Calculated properties

compound & space group & theory & cell volume per atom [Å^3/atom] \\
\hline
GaAl6 & #12 & PBEsol & 16.3 \\